[DFT (r2SCAN)] tetragonal trisilver arsenide (space group I4/mmm): interband ε2 (3 eV) = 9.1, interband ε2 (5 eV) = 7.0
[DFT (r2SCAN)] hexagonal Mn₃Ni (space group P6₃/mmc): interband ε2 (0.5 eV) = 34, interband ε2 (0.75 eV) = 32, interband ε2 (1 eV) = 30, interband ε2 (1.25 eV) = 30, interband ε2 (1.5 eV) = 29, interband ε2 (2 eV) = 25
[DFT (r2SCAN)] ScMn6Ge6 (space group P6/mmm): interband ε2 (3 eV) = 18, interband ε2 (5 eV) = 13
[DFT (r2SCAN)] rhombohedral Sc₂Ru₃Cu (space group R3̄m): interband ε2 (3 eV) = 17, interband ε2 (5 eV) = 7.7